Calculated properties

r2SCAN+rVV10 run on a 5-atom Mg cluster on Ir(111), lowest form found, unreacted with the surface (remark: this method missed its lab check) finished: energy gain per atom on clustering of isolated adatoms (positive if clustering is favourable) = -0.14 eV, detachment energy of one atom to an isolated adatom = -0.17 eV, ΔE per atom relative to bulk metal = -1.04 eV, mean adsorption energy per atom relative to free atoms (positive = exothermic) = 2.85 eV, reaction energy for dissociation into adsorbed fragments of 3 and 2 atoms = -0.26 eV
rev-vdW-DF2//r2SCAN+rVV10 run on hydrogen-covered (000-1) face of 4H-SiC with bilayer-high surface steps, reaction H(g) + H* → H2(g) (abstraction by a radical) at a surface Si atom at a step's edge, surface supercell of 2.62 nm² (remark: r2SCAN+rVV10 missed its lab check on barriers; no saddle was found) finished: E_a,overall incl. desorption (largest energy increase from any state to a later one) = 0.07 eV
HISS + transition-state theory with r2SCAN prefactors run on a-InGaZnO4 (cooled at 3 K/ps) with interstitial H, sample-averaged (remark: a learned potential made the glass; the activation energy is too high, to judge by measurements) finished: log10 D (cm²/s) at 100 °C, E_F at the CBM, with trapping in charge state -1 = -18.3, log10 D (cm²/s) at 200 °C, E_F at the CBM, with trapping in charge state -1 = -14.8, log10 D (cm²/s) at 300 °C, E_F at the CBM, with trapping in charge state -1 = -12.5
LAK with a full core hole on r2SCAN geometries run on indium gallium oxide (amorphous, 1 In per 1 Ga), O atom (neighbours Ga at 1.87 Å (which has 5 O), Ga at 1.91 Å (5 O), In at 2.25 Å (6 O)), pristine, quenched model 6, 1 eV broadening, energies calibrated against the measured ZnO peak (remark: such values missed their lab check; a learned potential made the glass) finished: X-ray absorption onset E_onset at the O K edge (0.25 Mb criterion) = 531.92 eV, center of mass of the O K-edge XAS spectrum between 528 and 548 eV = 538.90 eV, position of the 1st of 3 absorption peaks at the O K edge = 534.4 eV, energy of the 2nd of 3 maxima in the oxygen K-edge X-ray absorption spectrum = 538.0 eV, O K-edge absorption peak energy (3rd of 3 peaks) = 540.0 eV
hybrid DFT (HSE06) run on monoclinic Ga2O3, pair made of an oxygen-site vacancy and calcium on the gallium site (V_O–Ca_Ga), charge +3, spin 1, on the Ga site with 4 O at a mean 1.84 Å and the O site with 3 Ga at a mean 1.91 Å, about C1 symmetry finished: total net spin on calcium atoms = -0.01 electrons, total net spin on gallium atoms = -0.04 electrons, total net spin on oxygen atoms = 2.05 electrons
PBEsol ΔSCF on r2SCAN geometries run on wurtzite GaN [P63mc], Re on Ga's site, charge 0, atom: Ga with 4 N at 1.95 to 1.99 Å, 5.0 Å from the defect (remark: such values missed their lab check, which had only other elements; less sure, as charge may have moved towards the hole) finished: E_B(Ga 2p) − E_B(Ga 2p, perfect crystal) = 0.11 eV
rev-vdW-DF2 run on sublimation 1/2 In2(C8H15N2)2(Et)4(s) → InC12H25N2(g) (C8H15N2 has SMILES CCC(C)N=C1CCC[N-]1), molecular solid, space group: P21/c, formula units per primitive cell: 2, packing: hypothetical, from the Al analog (remark: this method missed its lab check on differences between like compounds; the real compound may be bridged, and far less volatile; this functional's sublimation energies depend on the pseudopotentials) finished: electronic sublimation energy (no vibrational corrections) = 119.3 kJ/mol, approximate solid-to-gas enthalpy change at 298 K (static energy change − 2RT) = 114.4 kJ/mol
HSE06 on r2SCAN+rVV10 geometries run on Hf0.5Zr0.5O2 (Pca2₁) doped with Ti at 12.5% of the cation sublattice, Hf14Zr14Ti4O64 SQS (one configuration), (111) film strained biaxially by 0%, collective polarization reversal with role reversal of polar and spacer layers (remark: not checked against measurements; may be too low, as this method's own top may lie elsewhere; another path to the same state is lower) finished: polarization reversal barrier = 21.6 meV per formula unit
r2SCAN ΔSCF on r2SCAN+rVV10 geometries run on bare amorphous Al2O3, surface O atom (bonded to 2 Al, and to B of the adsorbate; 0.2 Å above the adsorbate-free surface's top heavy atom; one of 2 alike) beside reacted BCl3 (split into BCl2 (on Al and O) and Cl (on Al)), coverage 0.90 per nm² (remark: its lab check passed, but had no case like this; one small patch, and a learned potential made the glass; other products may be lower) finished: O 1s binding energy (referenced to the vacuum level of the adsorbate-free surface, calibrated to one measured line) = 538.09 eV, ΔE_B(O 1s) relative to the substrate line = 1.22 eV, O 1s initial-state shift vs. the substrate line = 0.97 eV, ΔBE_final(O 1s) vs. substrate peak = 0.25 eV
DFT-PBEsol run on hydroxylated MgO(111), with 13.1 bridging OH per nm², band of the O-H stretch of weakly hydrogen-bonded OH bonded to Hf and three Mg (the higher in wavenumber of 2 such; one mode per cell) at the reacting site after the step O-H* + Hf(NMe2)4 → O-Hf(NMe2)3* + HNMe2, 0.9 nm² cell (remark: the product may have lower forms) finished: average length of the bonds undergoing the stretching vibration = 0.975 angstrom
hybrid DFT (HSE06) run on GaN(0001) with an overlayer of HfO2, O atom (bonded to 1 Ga at 1.97 Å and 2 Hf at 2.05 to 2.11 Å; 2.3 Å from the defect's centre; 1.0 Å into the amorphous HfO2 from the interface at the Ga face (0001) of GaN) at an O vacancy (charge +2; 2.5 Å into the amorphous HfO2 from the interface at the Ga face (0001) of GaN) in a stack (remark: one small model of the interface) finished: ground-state intrinsic atomic orbital charge q_IAO of O = -0.74 e
rev-vdW-DF2 on r2SCAN+rVV10 geometries run on amorphous SiBCN with 8% H (modelled as Si28B24N54C8H10), one NO molecule, at one cell's bottleneck, in a ring of 2 Si, 5 B, 2 C and 5 N atoms, centred 1.23 Å from the nearest atom of the undisturbed glass, closest contact O to H 1.81 Å (remark: not checked against measurements; the glass is a bond-switching model; the search can miss sites where the gas takes an electron or reacts; for the intact gas, which may also react with the glass) finished: energy barrier for permeation from the gas phase to the highest saddle point on the most favourable path through the glass = 1.47 eV, E_TS − E_min for diffusion (TS: highest point of the easiest path through the glass, min: lowest-energy site) = 1.90 eV